Computed values

1. SrZnBr4 in I41/a: r2SCAN + spin-orbit coupling VB spin splitting 0.00 meV, linear spin-splitting coefficient for holes 0.00 eV Å, magnitude of the conduction-band spin splitting 0.00 meV, conduction-band spin-splitting coefficient α 0.00 eV Å